First-principles data

Task: estimate the r²SCAN+rVV10 result for In2Te6Zr3 (C2/m, No. 12).
Answer: zz component of the In electric-field-gradient tensor in its principal axis system -2.38 ×10²¹ V/m², (V_xx − V_yy)/V_zz at the In site 0.08, magnitude of e²qQ/h at the In site 44.4 MHz and highest zero-field quadrupole resonance frequency of the In nuclei 7.40 MHz

Task: estimate the r2SCAN result for BCoInRh2 (P4/mmm, No. 123).
Answer: zz component of the In electric-field-gradient tensor in its principal axis system -3.53 ×10²¹ V/m², (V_xx − V_yy)/V_zz at the In site 0.07, magnitude of e²qQ/h at the In site 65.8 MHz, highest zero-field quadrupole resonance frequency of the In nuclei 11.0 MHz, zz component of the B electric-field-gradient tensor in its principal axis system 0.11 ×10²¹ V/m² and (V_xx − V_yy)/V_zz at the B site 0.77

Task: estimate the r2SCAN result for Pd6AuSn2 (C2/m).
Answer: zz component of the Sn electric-field-gradient tensor in its principal axis system 0.58 ×10²¹ V/m² and (V_xx − V_yy)/V_zz at the Sn site 0.35

Task: estimate the r2SCAN result for Ca2LuO6Ru (P2_1/c, No. 14).
Answer: zz component of the Ca electric-field-gradient tensor in its principal axis system -2.45 ×10²¹ V/m², (V_xx − V_yy)/V_zz at the Ca site 0.40, magnitude of e²qQ/h at the Ca site 2.42 MHz, highest zero-field quadrupole resonance frequency of the Ca nuclei 0.510 MHz, zz component of the Lu electric-field-gradient tensor in its principal axis system -3.99 ×10²¹ V/m² and (V_xx − V_yy)/V_zz at the Lu site 0.96

Q: What does r²SCAN+rVV10 give for As3Ba (P2_1/c, No. 14)?
A: The zz component of the Ba electric-field-gradient tensor in its principal axis system is -5.41 ×10²¹ V/m², the (V_xx − V_yy)/V_zz at the Ba site is 0.42, the magnitude of e²qQ/h at the Ba site is 30.9 MHz and the highest zero-field quadrupole resonance frequency of the Ba nuclei is 15.9 MHz.

Q: What does r2SCAN give for BeLa2NSi (P2_1/m, No. 11)?
A: The zz component of the N electric-field-gradient tensor in its principal axis system is -1.99 ×10²¹ V/m², the (V_xx − V_yy)/V_zz at the N site is 0.57, the magnitude of e²qQ/h at the N site is 0.982 MHz and the highest zero-field quadrupole resonance frequency of the N nuclei is 0.876 MHz.

Task: estimate the r2SCAN result for CaAu2Si2 (I4/mmm).
Answer: zz component of the Ca electric-field-gradient tensor in its principal axis system -0.02 ×10²¹ V/m², zz component of the Si electric-field-gradient tensor in its principal axis system -0.75 ×10²¹ V/m² and (V_xx − V_yy)/V_zz at the Si site 0.00

Task: estimate the r2SCAN result for Al3CuNb12 (Pmmm, No. 47).
Answer: zz component of the Cu electric-field-gradient tensor in its principal axis system -1.15 ×10²¹ V/m², (V_xx − V_yy)/V_zz at the Cu site 0.63, magnitude of e²qQ/h at the Cu site 6.14 MHz and highest zero-field quadrupole resonance frequency of the Cu nuclei 3.27 MHz

Q: What does r2SCAN give for Al2RhTa (P4/mmm, No. 123)?
A: The zz component of the Ta electric-field-gradient tensor in its principal axis system is 19.4 ×10²¹ V/m², the (V_xx − V_yy)/V_zz at the Ta site is 0.00, the magnitude of e²qQ/h at the Ta site is 1485 MHz, the highest zero-field quadrupole resonance frequency of the Ta nuclei is 318 MHz, the zz component of the Rh electric-field-gradient tensor in its principal axis system is 6.82 ×10²¹ V/m² and the (V_xx − V_yy)/V_zz at the Rh site is 0.00.

Task: estimate the r2SCAN result for KFeTiSe3 (P21/m).
Answer: zz component of the Ti electric-field-gradient tensor in its principal axis system -2.35 ×10²¹ V/m², (V_xx − V_yy)/V_zz at the Ti site 0.17, magnitude of e²qQ/h at the Ti site 14.0 MHz and highest zero-field quadrupole resonance frequency of the Ti nuclei 3.00 MHz

Q: What does r2SCAN give for Ag7S2Se2 (Cm, No. 8)?
A: The zz component of the S electric-field-gradient tensor in its principal axis system is 3.31 ×10²¹ V/m², the (V_xx − V_yy)/V_zz at the S site is 0.82, the magnitude of e²qQ/h at the S site is 5.55 MHz and the highest zero-field quadrupole resonance frequency of the S nuclei is 3.07 MHz.

Q: What does r²SCAN+rVV10 give for Br6Cs2InLa (P2_1/c, No. 14)?
A: The zz component of the Cs electric-field-gradient tensor in its principal axis system is -1.97 ×10²¹ V/m², the (V_xx − V_yy)/V_zz at the Cs site is 0.94, the magnitude of e²qQ/h at the Cs site is 0.163 MHz, the highest zero-field quadrupole resonance frequency of the Cs nuclei is 0.032 MHz, the zz component of the La electric-field-gradient tensor in its principal axis system is 2.42 ×10²¹ V/m² and the (V_xx − V_yy)/V_zz at the La site is 0.61.